Within DFT-r2SCAN, Ca2MgAsP (Cmc21) is found to have a shear modulus of elasticity of 32.3 GPa, a Young's modulus of 79.3 GPa, a Poisson's ratio ν of 0.23, a mass density of 2.88 g/cm3, a B of 46.6 GPa and a universal elastic anisotropy index of 0.66.
Ag2PdGaF6 (P-1) was studied in DFT-r2SCAN, where its Ga 4p electron count per atom (filled states) equals 0.6, its barycentre of the filled part of the Ga 4p band referenced to the valence band edge Ev equals -6.08 eV, its F 2p electron count per atom (filled states) equals 5.6 and its barycentre of the filled part of the F 2p band referenced to the valence band edge Ev equals -4.82 eV.
Within r2SCAN+SOC, cubic ZrCo4Zn (F-43m, #216) is found to have a spin part of the magnetisation of 0.83 T.
trigonal Gd2CF2 (P-3m1, #164) was studied in r2SCAN shifted to the HSE06 gap, where its calculated absorption edge offset above Eg equals 0.06 eV, its direct-transition absorption onset at α = 10 × 10⁴ cm⁻¹ equals 2.09 eV, its α_direct at λ = 589 nm equals 11 per μm and its ideal solar cell efficiency for a 0.5 μm thick absorber with direct absorption only equals 24.1 %.